DFT results

When GeF4 (I-43m) (at 2 GPa) is calculated with HSE06+BSE, the median energy of the optical transitions is 13.10 eV.
We ran DFT (LDA) on HgBrI (Cmc21, no. 36) (at 4 GPa) and found that its median energy of the optical transitions is 4.491 eV.
We ran DFT-PBEsol on Rb2AgBiF6 (Fm-3m, no. 225) (lattice fixed to that of Rb2AgYF6) and found that its median energy of the optical transitions is 7.884 eV.
When PbGe2SSe2 (Imm2, no. 44) (at 4 GPa) is calculated with LAK, the median energy of the optical transitions is 3.019 eV.